Calculated properties

## gas-phase reaction W2Br10 → 2 WBr5
ωB97M-V//PBE0-D3(BJ) results
remark: not checked against measurements; spin-orbit coupling is treated only roughly; a ground state's spin is unsure
ΔH_298 of dissociation: 57.6 kJ/mol

## amorphous oxide with a metal composition of In:Ga:Zn = 4:2:3, O atom (bonded to 1 In and 2 Ga; 3.06 Å from the defect) at an O vacancy holding one H (charge +1; as H on metal; the missing O was bonded to 2 In and 1 Zn; nearest metals In at 2.0 Å, Zn at 2.1 Å, In at 2.1 Å, Ga at 3.5 Å and In at 3.5 Å)
r2SCAN results
remark: such values missed their lab check; a learned potential made the glass
¹⁷O NMR quadrupolar coupling parameter C_Q: 5.50 MHz
η$_Q$: 0.10

## TiN(111), with a full layer of F in the places of the next N, reaction Ru(tmm)(CO)3 → Ru(tmm)(CO)2* + CO (Ru(tmm)(CO)3 = tricarbonyl(trimethylenemethane)ruthenium), 0.93 nm² cell
r2SCAN+rVV10 results
remark: this method missed its lab check on barriers; a higher saddle may lie on the way
barrier height measured from the adsorbed state: 1.92 eV
E$_{TS}$ relative to the separated reactants: 1.49 eV

## zincblende zinc(II) selenide (space group #216), $\mathrm{Ta_{Zn}}$
r2SCAN with HSE06 band edges results
remark: spin-orbit coupling matters here, and is left out; less sure for a partly filled d or f shell; the host's gap may be too narrow
(+2/+1) double donor level above the valence band: 0.87 eV
(+2/+1) double donor level below the conduction band: 1.55 eV

## H$_2$ on hydroxyl-covered monoclinic HfO$_2$ ($\bar{1}$11) with μ1-OH, bridging OH and H$_2$O densities of 2.3, 2.3 and 2.3 nm⁻², respectively, coverage 0.76 per nm², intact
r2SCAN+rVV10 results
deformation energy of the surface: 0.01 eV
ΔE$_{def}$ of the adsorbate: 0.00 eV
adsorbate-surface interaction energy E$_{int}$ at the adsorbed geometry: -0.16 eV
nonlocal vdW term of the adsorption energy: -0.06 eV
change in vibrational zero-point energy (ZPE) due to adsorption: 0.10 eV
maximum adsorbate vibrational wavenumber (harmonic approximation): 4260 cm^-1

## gaseous Ni(MeCp)(allyl)⁻, anion of: (allyl)(methylcyclopentadienyl)nickel
ωB97M-V//ωB97X-D3(BJ) results
lowest-energy spin multiplicity: 2

## beta-Si3N4 (space group P63/m), Al on Si's site next to C on N's site, charge +1, spin 1/2, on the N site with 3 Si at a mean 1.73 Å, about C1 symmetry, nucleus: N with 3 Si at 1.73 to 1.74 Å, 2.79 Å from the atom with the most spin
HSE06 results
principal component of A(¹⁴N) with the smallest absolute value: 5.96 MHz
principal component of A(¹⁴N) with the second-largest magnitude: 6.03 MHz
principal ¹⁴N hyperfine coupling constant of largest magnitude: 16.5 MHz
core spin-polarisation contribution to the ¹⁴N Fermi contact term: -3.30 MHz

## wurtzite Al0.83Sc0.17N with Y on 12.5% of the cation sites, stress-free, one quasi-random Al34Sc8Y6N48 cell
r2SCAN+rVV10 results
remark: this method missed its lab check
thickness coupling coefficient kt²: 16.5 %

## polar orthorhombic (Pca21) ZrO2 with Yb on 12.5% of the cation sites and compensating vacancies on 3.12% of the O sites, stress-free, one quasi-random Zr28Yb4O62 cell, lowest unconstrained path found for polarization reversal in 32 formula units
r2SCAN results
remark: not checked against measurements
ferroelectric switching energy barrier: 5.1 meV per formula unit

## α-cristobalite SiO2(101) with 4.9 single silanols per nm², etch step (*O)SnF3 + HF(g) + H2O(g) → *OH + H2O(g) + SnF4(g) (HF breaking the last Sn-O back bond, with H2O as the proton's relay; once the site has reacted with 2 HF; Sn in place of the reacting Si atom; the site also has a dative bond to *OH), 1.63 nm² cell
HSE06-D3(BJ)//r2SCAN+rVV10 results
remark: r2SCAN+rVV10 missed its lab check on barriers; a barrierless path may exist; a higher saddle may lie on the way; other bonds change too; the saddle covers only a later part of the step; the saddle covers only part of the step
reverse activation energy relative to the adsorbed products: 0.59 eV

## substitutional nitrogen impurity (N_O) in an amorphous oxide of In and Ga in the atomic ratio 1:2, at an O site originally bonded to Ga at 1.81 Å, Ga at 1.86 Å, In at 2.06 Å
DD-PBE0 results
remark: a learned potential made the glass; not checked against measurements, and a related check on crystals missed; one site in one model
V_O filling energy per ½N$_2$ (charge 0 vacant, -1 occupied, ε$_F$ at the CBM, negative if energy is released): 0.02 eV
V_O filling energy per ½N$_2$ (charge +2 vacant, -1 occupied, ε$_F$ at the CBM, negative if energy is released): -1.92 eV

## am-InGaZnO$_4$, In atom (bonded to 6 O; to 5 O without the defect; 2.73 Å from the defect) at interstitial H (charge -1; as a hydroxyl; nearest metals Zn at 2.6 Å, Zn at 2.7 Å, In at 2.7 Å, Ga at 3.1 Å and Ga at 3.3 Å)
HSE06 on r2SCAN geometries results
remark: such values missed their lab check, which had only other elements; a learned potential made the glass; metals trap two of the electrons, and in HSE06 such forms are almost never as stable as charge +1; includes a lasting rearrangement of the glass
¹¹⁵In nuclear quadrupole coupling constant (C_Q): 140 MHz

## individual Ca atom on a free-standing 1H-TaS$_2$ membrane with a single-atom Ta vacancy, where it lands
rev-vdW-DF2 results
q$_{Bader}$(Ca): 1.44 e
Hirshfeld spin population of Ca, N↑ − N↓: 0.00 μ_B
net spin moment: 0 μ_B
shortest Ca-S distance: 2.54 Å

## copper (space group #225), pair of substitutional Si and S atoms on the Cu sublattice, 108-site supercell
r2SCAN results
remark: this method missed its lab check on indium's pairs in Cu and Ag
binding energy of the lowest-energy configuration found (positive = attractive): 0.032 eV

## a-C:H with 36 at.% H (modeled as C$_{96}$H$_{54}$), one CH4 molecule, at one cell's bottleneck, in a ring of 28 C atoms, centred 1.35 Å from the nearest atom of the undisturbed glass, closest contact H to H 1.75 Å, at the transition state
r2SCAN+rVV10 results
remark: the glass is a bond-switching model
guest harm. vib. freq. (7th highest, glass fixed): 1350 cm^-1
guest harm. vib. freq. (8th highest, glass fixed): 1330 cm^-1
guest harm. vib. freq. (9th highest, glass fixed): 1320 cm^-1
guest harm. vib. freq. (10th highest, glass fixed): 590 cm^-1
guest harm. vib. freq. (11th highest, glass fixed): 460 cm^-1
guest harm. vib. freq. (12th highest, glass fixed): 440 cm^-1

## gaseous RuOF4, name: tetrafluorooxoruthenium
ωB97M-V//ωB97X-D3(BJ) results
E$_{el}$(S = 1) − E$_{el}$(S = 0): 0.45 eV

## NiSi(111) slab with Ni/Si termination carrying adsorbed Ni(CH$_3$N(CH$_3$)CH$_2$C(CH$_3$)O)
rev-vdW-DF2 results
minimum bond length from adsorbed-species nickel to surface silicon: 2.20 Å
shortest Ni(adsorbate)–Ni(surface) bond length: 2.70 Å
minimum bond length from adsorbed-species carbon to surface silicon: 2.05 Å
minimum bond length from adsorbed-species oxygen to surface silicon: 1.68 Å
maximum C-C bond length within the adsorbate: 1.56 Å
length of the C–O bond in the adsorbed state: 1.44 Å

## gallium(III) nitride (space group #186), perfect a-type screw dislocation in the basal plane, Burgers vector 1/3⟨11-20⟩, line along ⟨11-20⟩, core structure: glide set, reconstructed with a double period, dipole array with cores 16 Å apart
HSE06 on r2SCAN geometries results
remark: not checked against measurements
dislocation line energy (core + elastic): 1.599 eV/Å

## gas-phase reaction Al(N(CH3)2)3 → AlH(N(CH3)2)2 + CH3NCH2
r2SCAN-D4//PBE0-D3(BJ) results
remark: not checked against measurements
molar reaction enthalpy at 298 K: 172.1 kJ/mol

## clean AlN(10$\bar{1}$0), N atom (in C4H13N2Si; bonded to 2 C and Si) of reacted SiH(NMe2)3 (split into C4H13N2Si (on Al and N) and C2H6N (on Al)), coverage 1.08 per nm²
r2SCAN+rVV10 results
remark: other products may be lower
N-C bond distance: 1.45 Å
N-Si bond distance: 1.72 Å
height along the surface normal, measured from the adsorbate-free slab's topmost heavy atom: 3.0 Å

## wurtzite-type Al$_{0.75}$Sc$_{0.25}$N doped with zinc on 4.17% of the cation sites and oxygen on 4.17% of the anion sites, stress-free, one quasi-random Al34Sc12Zn2N46O2 cell
r2SCAN results
remark: not checked against measurements
cell length a: 3.224 Å
cell parameter c: 5.031 Å

## an isolated pair of neutral B and Kr atoms, lowest electronic state found
scalar-relativistic r2SCAN results
highest occupied orbital eigenvalue ε$_H$ at 1.5 Å: -3.49 eV
highest occupied orbital eigenvalue ε$_H$ at 1.6 Å: -3.51 eV
highest occupied orbital eigenvalue ε$_H$ at 1.8 Å: -3.59 eV
highest occupied orbital eigenvalue ε$_H$ at 2 Å: -3.71 eV
highest occupied orbital eigenvalue ε$_H$ at 2.2 Å: -3.88 eV
highest occupied orbital eigenvalue ε$_H$ at 2.4 Å: -4.04 eV

## W (110), bare, reaction HfCp(NMe2)3 → C11H22HfN3* + H* (by C-H scission; HfCp(NMe2)3 = (cyclopentadienyl)tris(dimethylamido)hafnium) at a full inhibitor layer of butanethiol (bound by BuSH → C4H9* + S* + ½ H2; 2.7 per nm²), less one molecule per cell,, 1.48 nm² cell, gas at 10 Pa
transition-state theory on r2SCAN+rVV10 results
remark: not checked against measurements; an unconfirmed saddle; with estimated vibrations
Arrhenius activation energy for reaction from the adsorbed state (250 °C): 0.39 eV
log₁₀ of the Arrhenius prefactor for the surface reaction starting from the adsorbed state, in s⁻¹, at 250 °C: 13.1
decadic logarithm of the rate coefficient in s⁻¹ for reaction out of the adsorbed state at 250 °C: 9.4
log10 of the reverse rate constant in s⁻¹ at 250 °C: 2.4
log10 of the reaction probability per impingement at T = 250 °C: -1.3

## zinc(II) oxide, potassium atom occupying a zinc lattice site, most stable configuration of each charge state
r2SCAN results
remark: not checked against measurements
lowest principal value of the defect elastic dipole, q = -1, Fermi energy at the valence-band maximum (expansion positive): 10.3 eV
second-largest principal value of the elastic dipole tensor P$_{ij}$ at q = -1 with the Fermi level at the valence band edge (positive sign for expansion): 10.8 eV
P$_{max}$(q = -1, E$_F$ = E$_{VBM}$), largest eigenvalue of the elastic dipole tensor (positive = expansion): 10.8 eV